Computed values

monoclinic Ba4Mn3Cr(SO4)8 (No. 5) by r2SCAN+U → volume 14 Å^3/atom
trigonal CsLa2PS2 (No. 164) by r2SCAN+rVV10 → volume 31 Å^3/atom
orthorhombic W2Zn (No. 67) by OFR2 → volume 15 Å^3/atom
Sc6Ti3C7 (P-31m) by r²SCAN → volume 13 Å^3/atom